Simulation summary

| Compound | Space group | Case | Theory | Remark | Result |
|---|---|---|---|---|---|
| SrMnSe2O8(2-1-112) slab | R-3 | outermost layer 2 O (out of SrMnSe2O8), subsurface SrMnSe2O6 (out of SrMnSe2O8) and SrMnSe2O8 | r2SCAN+U | - | height of occupied surface states above the valence-band maximum (VBM) 0.30 eV; azimuthally averaged tensile surface stress 0.6 N/m |
| Y4PtGa3 | Imm2 | (101) surface, ending in Y over Y, Ga, Y and Ga | r2SCAN | - | WF 3.21 eV |
| AlGaBaTe4 | P4/nbm | Te vacancy defect (Vac_Te), under the most favorable growth conditions for the defect | r2SCAN+rVV10 with HSE06 band edges | further charges may be stable | ΔHf (EF = E_VBM + Eg/2) 1.91 eV |
| SnTiO3 | P21/m | Ti interstitial (Ti_i) | DD-RSH-CAM | - | (4+/3+) thermodynamic transition level above the valence band edge 1.43 eV; (4+/3+) thermodynamic transition level below the conduction band edge 2.28 eV |